{"formula": "Sn2S3Se", "sg": "No. 11", "xc": "r²SCAN", "remark": "doubtful: it includes the strain energy of another functional's geometry", "ΔHf [eV/atom]": -0.48}
{"formula": "AlGaO3", "sg": "No. 148", "xc": "r²SCAN", "remark": "doubtful: it includes the strain energy of another functional's geometry", "ΔHf [eV/atom]": -2.72}
{"formula": "AlSb", "sg": "No. 216", "measured": "formation enthalpy -50.2 kJ/mol (cubic, 298 K)", "xc": "PET-OMAD-S (machine-learned potential)", "ΔHf [eV/atom]": -0.12}
{"formula": "VSnSe4", "sg": "P2/m", "xc": "PBE+D3(BJ)", "ΔHf [eV/atom]": -0.45}
{"formula": "GaIn3Te4", "sg": "No. 63", "xc": "PET-MAD-S 1.6 (machine-learned potential)", "ΔHf [eV/atom]": -0.39}
{"formula": "AuNiSb2", "sg": "P-3m1", "xc": "PET-OMat-S (machine-learned potential)", "ΔHf [eV/atom]": -0.18}
{"formula": "NiPtCu4Fe2", "sg": "No. 38", "xc": "GGA-PBEsol", "ΔHf [eV/atom]": 0.05}
{"formula": "CuPt-type GaInAs2", "xc": "GGA-PBE", "remark": "doubtful: it includes the strain energy of another functional's geometry", "ΔHf [eV/atom]": -0.27}
{"formula": "Te5Se3", "sg": "I4/mmm", "xc": "PET-OMAD-S (machine-learned potential)", "ΔHf [eV/atom]": 0.03}
{"formula": "BiSbTe3", "sg": "No. 10", "case": "freestanding sheet, 1 layer", "xc": "GGA-PBE", "remark": "doubtful: it includes the strain energy of another functional's geometry", "ΔHf [eV/atom]": -0.16}
{"formula": "Ti2ZrHfS8", "sg": "No. 3", "xc": "DFT-LDA", "remark": "doubtful: it includes the strain energy of another functional's geometry", "ΔHf [eV/atom]": -1.45}
{"formula": "VGaLiS4", "sg": "No. 74", "xc": "GGA-PBE", "remark": "doubtful: it includes the strain energy of another functional's geometry", "ΔHf [eV/atom]": -0.79}
{"formula": "ZrHfAs2", "sg": "No. 187", "xc": "GGA-PBE", "ΔHf [eV/atom]": -1.08}
{"formula": "Pd2TeSe3", "sg": "No. 4", "case": "freestanding sheet, 1 layer", "xc": "optB88-vdW", "remark": "doubtful: it includes the strain energy of another functional's geometry", "ΔHf [eV/atom]": -0.05}
{"formula": "AlIn2Ga2Sb5", "sg": "P1", "xc": "GGA-PBEsol", "ΔHf [eV/atom]": -0.10}
{"formula": "WC-type NbN", "sg": "P-6m2", "measured": "NbN (phase not stated): formation enthalpy -246.7 kJ/mol (298 K)", "xc": "GGA-PBEsol", "remark": "doubtful: it includes the strain energy of another functional's geometry", "ΔHf [eV/atom]": -1.37}